First-principles data

When monoclinic Cr3Zr4N7 [No. 12] (-3% uniaxial strain along [100], other dimensions held) is calculated with PBEsol, the mean nearest-neighbor separation is 2.074 Å, the minimum first-shell distance around Zr is 2.151 Å and the maximum first-shell Zr–neighbour separation r_max is 2.275 Å.
When a sheet of GaAlTe2 (+0.8% biaxial strain in its plane) is calculated with PBEsol, the mean nearest-neighbor separation is 2.576 Å, the thickness between the outermost atoms is 5.017 Å, the minimum first-shell distance around Al is 2.476 Å and the maximum first-shell Al–neighbour separation r_max is 2.676 Å.
When Ag2Li2Ta3NbO12 [R3] (+1.6% biaxial strain in the (0001) plane, other dimensions held) is calculated with PBEsol, the mean nearest-neighbor separation is 1.998 Å, the minimum first-shell distance around Li is 2.202 Å and the maximum first-shell Li–neighbour separation r_max is 2.310 Å.
When FeCo2Ni4Au [Pmm2] (+2% biaxial strain in the (100) plane, other dimensions held) is calculated with PBEsol, the mean nearest-neighbor separation is 2.486 Å, the minimum first-shell distance around Ni is 2.452 Å and the maximum first-shell Ni–neighbour separation r_max is 2.691 Å.
When trigonal ordered K0.5Rb0.5AlGeO4 [No. 143] (+3% biaxial strain in the (0001) plane, other dimensions held) is calculated with PBE, the mean nearest-neighbor separation is 1.972 Å, the minimum first-shell distance around Al is 1.764 Å and the maximum first-shell Al–neighbour separation r_max is 1.789 Å.
When orthorhombic ordered W0.75Mo0.25Se1.5Te0.5 [No. 25] (+5.4% shear strain between [010] and [001]) is calculated with PBE+D3(BJ), the mean nearest-neighbor separation is 2.559 Å, the minimum first-shell distance around W is 2.516 Å and the maximum first-shell W–neighbour separation r_max is 2.699 Å.
We ran PBEsol on an atomically thin sheet of GeSSe (-2% biaxial strain in its plane) and found that its mean nearest-neighbor separation is 2.442 Å, its thickness between the outermost atoms is 2.944 Å, its minimum first-shell distance around Ge is 2.407 Å and its maximum first-shell Ge–neighbour separation r_max is 2.511 Å.
We ran PBE on hexagonal ordered Hf0.5Zr0.5N [No. 187] (+2.4% biaxial strain in the (0001) plane, other dimensions held) and found that its mean nearest-neighbor separation is 2.314 Å, its minimum first-shell distance around Hf is 2.307 Å and its maximum first-shell Hf–neighbour separation r_max is 2.307 Å.